First-principles data

Al9NiBa (P63/mmc) was studied in DFT (r2SCAN), where its R(450 nm) equals 71 %, its R(550 nm) equals 69 %, its R(633 nm) equals 66 % and its R(650 nm) equals 67 %.

Within DFT (r2SCAN), ScMn2Pd5 (I4/mmm) is found to have a maximum ρλ over the transport axes of 23.1 ×10⁻¹⁶ Ω m².

Within DFT (r2SCAN), Pd3Te2 (Ibam) is found to have a volume per atom of 20 Å³ per atom.

Within DFT (r2SCAN), Sr2Pd3Ga4Sn (P-4m2) is found to have an elastic constant C11 of 105 GPa, an elastic constant C12 of 53.4 GPa, an elastic constant C13 of 71.2 GPa, an elastic constant C33 of 113 GPa, an elastic constant C44 of 30.3 GPa and an elastic constant C66 of 16.9 GPa.

C8H8N4O2S (Cc) was studied in r2SCAN+rVV10, where its elastic constant C44 equals 4.8 GPa, its elastic constant C55 equals 4.3 GPa, its elastic constant C66 equals 7.1 GPa, its elastic constant C15 equals -3.1 GPa, its elastic constant C25 equals -2.3 GPa and its elastic constant C35 equals -3.6 GPa.

BiCu3Co4O12 (Im-3) was studied in hybrid DFT (HSE06), where its calculated band gap E_g equals 1.7 eV.

Within r2SCAN+rVV10, C18H14Cl2N2O2 (P-1) is found to have an electron band mass of 9.20 m_0.

VTiN (P21/c) was studied in DFT (r2SCAN), where its nearest-neighbour bond length d(V–N) equals 1.99 Å and its nearest-neighbour bond length d(Ti–N) equals 2.06 Å.

GaTa4C2As (P-6m2) was studied in DFT (r2SCAN), where its main component V_zz of the EFG tensor at Ga equals -13.0 ×10²¹ V/m², its quadrupole asymmetry parameter for gallium equals 0.00, its Ga NQCC (absolute value) equals 53.5 MHz, its Ga NQR frequency ν_NQR (highest line) equals 26.8 MHz, its main component V_zz of the EFG tensor at C equals 0.11 ×10²¹ V/m² and its quadrupole asymmetry parameter for carbon equals 0.00.

SrCaNiWO6 (Pc) was studied in r2SCAN+U, where its E_form equals -2.6 eV per atom.

PtRh3Y2Ge4 (P-4m2) was studied in DFT (r2SCAN), where its bare plasma frequency ω_pl equals 4.02 eV, its r.m.s. Fermi speed equals 5.48 ×10⁵ m/s, its product of resistivity and mean free path equals 17.3 ×10⁻¹⁶ Ω m², its lowest Drude plasma frequency equals 2.36 eV, its maximum plasma frequency equals 4.63 eV and its electrical resistivity times electron mean free path (ρ·λ) for transport along the best axis equals 12.9 ×10⁻¹⁶ Ω m².

PbFe2P4O14 (P-1) was studied in r2SCAN+U, where its Fe-projected spin moment magnitude from a calculation with spin-orbit coupling equals 4.05 Bohr magnetons.

Sc2InN (Cmcm) was studied in DFT (r2SCAN), where its E_form equals -1.3 eV per atom.

Within r2SCAN shifted to the HSE06 gap, MgNaBr2Cl (Cmcm) is found to have a n_∞ of 1.78, a high-frequency dielectric constant of 3.17, an optical constant n at 589 nm of 1.81, a long-wavelength Δn of 0.030, a 589 nm birefringence of 0.033 and a V-number of 38.

Within DFT (r2SCAN), SnCrV6 (Pm-3) is found to have a mean atomic spin moment of vanadium including its induced spin density of 0.37 Bohr magnetons and a mean atomic spin moment of chromium including its induced spin density of 2.15 Bohr magnetons.

Within r2SCAN+rVV10, SnSb6Te10 (R-3m) is found to have a calculated band gap E_g of 0.3 eV.